We ran HSE06 hybrid DFT on Ta3Si (110) (space group I-4, #82) (14.4 Å thick film) (remark: doubtful: it includes the strain energy of another functional's geometry) and found that its surface energy σ is 2.6 J/m².
We ran WC on a Sb_Se center (5-fold site) in In4Se3S2 (space group C2/m, #12) (with 16.7% antimony) and found that its density of states N(E) averaged over approximately EF ± 0.4 eV is 0.238 states/eV per atom.
We ran HSE06 hybrid DFT on a Ga_Si center (site 3 of 5) in VCoNi3Si7 (space group Amm2, #38) (1 out of 14) and found that its substitution energy is 0.1 eV.
We ran HSEsol on MgLa2 (110) (space group P4/mmm, #123) (10.6 Å thick film) and found that its work function is 3.1 eV.
When Sr2GdO4 (010) (space group Pbam, #55) (5.0 Å thick film) is calculated with DFT (PBEsol), the work function is 4.0 eV.
When IrIn3 (space group Pnma) is calculated with SCAN+rVV10, the density of states N(E) averaged over approximately EF ± 0.4 eV is 0.350 states/eV per atom.
We ran OFR2 on FeRuAg2O8 (space group I-4, #82) and found that its density of states N(E) averaged over approximately EF ± 0.4 eV is 0.298 states/eV per atom, its spin polarization around the Fermi energy is 27.22 % and its largest atomic spin magnetic moment is 0.969 μB.
When a Ca_Y center in ThSi2-type yttrium disilicide (1 out of 10) is calculated with HSE06 hybrid DFT, the density of states N(E) averaged over approximately EF ± 0.4 eV is 0.352 states/eV per atom.